β-CdP2 | revPBE | clamped-ion dielectric permittivity ε(∞): 9.69 [expt.: CdP2 (tetragonal): electronic permittivity 7.7 (single crystal, along c, 300 K, infrared reflectivity oscillator fit)]
rock-salt AgBr [Fm-3m], on the r2SCAN+rVV10 structure | DFT-r2SCAN | clamped-ion dielectric permittivity ε(∞): 5.32 [expt.: electronic permittivity 4.5]
Ba1 O9 Te4 [C2/c] | DFT (LDA) | clamped-ion dielectric permittivity ε(∞): 4.80
SrGa2S4 [Fddd] | PBE+D3 | clamped-ion dielectric permittivity ε(∞): 5.41
N6 Sr1 [Fddd] | DFT-PBE | clamped-ion dielectric permittivity ε(∞): 2.88
Sr5Nb4O15 [P-3c1] | DFT-r2SCAN | clamped-ion dielectric permittivity ε(∞): 4.49
dolomite CaMg(CO3)2 [R-3] | B3LYP | clamped-ion dielectric permittivity ε(∞): 2.56
Bi4 O12 Si3 [I-43d] | PBE0 | clamped-ion dielectric permittivity ε(∞): 3.67
hexagonal CdS | RPBE | clamped-ion dielectric permittivity ε(∞): 5.88 [expt.: electronic permittivity 5.2 (wurtzite, 298 K)]
perovskite KTaO3, geometry optimized at the r²SCAN-D4 level | DFT-r2SCAN | clamped-ion dielectric permittivity ε(∞): 4.91 [expt.: electronic permittivity 4.592]
stibiocolumbite (NbSbO4) | r2SCAN+D3 | clamped-ion dielectric permittivity ε(∞): 5.73
SrGeO3 [Pm-3m] | DFT-PBEsol | clamped-ion dielectric permittivity ε(∞): 4.98
chalcopyrite CdSiAs2, geometry optimized at the r²SCAN-D4 level | DFT-r2SCAN | clamped-ion dielectric permittivity ε(∞): 11.3 [expt.: electronic permittivity 11.6 (in the basal plane)]
KVO3 [Pbcm] | DFT-PBE | clamped-ion dielectric permittivity ε(∞): 3.16
Bi1 Mg2 O6 V1 [Pnma] | HSE06+D3 | clamped-ion dielectric permittivity ε(∞): 3.64
trigonal Se [P3221] | PBE+D3 | clamped-ion dielectric permittivity ε(∞): 21.3 [expt.: electronic permittivity 13.3 (along c, 298 K, crystalline)]